Simulation summary

Ba₂TaO₅(001) (space group Pnma, #62), Ba-terminated, with O beneath, from the bulk band edges | HSE06 | CBM depth below vacuum: 2.8 eV
SrZnF4 (space group I41/a), (101) surface, ending in SrF over F, from the bulk band edges | r2SCAN | CBM depth below vacuum: 1.2 eV
C20H28N8Na2NiO6 (space group P-1), (001) surface, ending in N (out of CN) over half a plane of H, C (out of CN), half a plane of H, C, N (out of CN), half a plane of H, H, C, N, C (out of CN) and H, from the bulk band edges | HSE06 | CBM depth below vacuum: 1.7 eV
rubidium hexafluorozirconate(10-10) (space group P-3m1, #164), RbF-terminated, with 2 F beneath, from the bulk band edges | r2SCAN | CBM depth below vacuum: 0.3 eV
orthorhombic potassium cadmium fluoride(001), terminated by 2 F, with F beneath, from the bulk band edges | r2SCAN | CBM depth below vacuum: 3.3 eV
Zn₄O₃S(110) (space group I-42m, #121), Zn-terminated, with 2 O beneath, from the bulk band edges | HSE06 | CBM depth below vacuum: 4.0 eV
Y₅GaS₉(010) (space group P-1, #2), Y-terminated, with Ga beneath, from the bulk band edges | r2SCAN+rVV10 | CBM depth below vacuum: 2.6 eV
Sr₇Mn₄O₁₂(011) (space group P2₁/c, #14), terminated by a half layer of O, with O beneath, from the bulk band edges | r2SCAN+U | CBM depth below vacuum: 1.5 eV